DFT results

formula; symmetry; theory; ε″ (interband, 3 eV); ε″ (interband, 5 eV)
Nb5Se2S2; C2/m; r²SCAN; 14; 8.0